Computed values

DFT (r2SCAN) gives orthorhombic tantalum platinum germanide TaPtGe in Pnma, no. 62 a compression modulus of 194 GPa. DFT-PBEsol predicts that Gd2NiAl4Si2 in I4/mmm has a calculated energy gap of 0.00 eV. r2SCAN+SOC gives orthorhombic intermetallic IrCuAl2 in Cmme, no. 67 (at 6 GPa) a mean density of states in a window of roughly ±0.2 eV centred on EF of 0.074 states/eV per atom. DFT-PBEsol predicts that monoclinic NdSiO in C2/m, no. 12 (remark: not the ground state) has a ΔHf of -2.12 eV per atom. PBEsol+D3(BJ) predicts that montroydite (HgO) has a calculated minimum direct band gap of 1.671 eV. DFT (r2SCAN) gives CdHgZnS3 in P3m1 an elastic stiffness c33 of 115.7 GPa, an elastic stiffness c44 of 16.56 GPa, a Hill-averaged Poisson ratio of 0.362, an aggregate compressional wave velocity VP of 4.000 km s⁻¹, a vt (polycrystal) of 1.863 km s⁻¹ and a θD^el of 217.8 K. DSH gives C4Br4S3 in P-1 (-0.75% biaxial strain in the (010) plane) a calculated minimum direct band gap of 4.018 eV. MACE-MPA-0 (machine-learned potential) gives orthorhombic intermetallic W4Pd in Fmmm, no. 69 a compression modulus of 308 GPa.